Compound, Functional, Remark, "log10 per-collision reaction probability (HPL, 100 °C)", "log10 per-collision reaction probability (HPL, 200 °C)", "log10 per-collision reaction probability (HPL, 300 °C)", "log10 per-collision reaction probability (HPL, 400 °C)"
gas-phase abstraction Ru(MeCp)2 + NH2 → Ru(cyclo[C(CH2)CHCHCHCH])(MeCp) + NH3, transition-state theory with Eckart tunneling on ωB97M-V//ωB97X-D3(BJ), not checked against measurements, -7.3, -6.8, -6.4, -6.0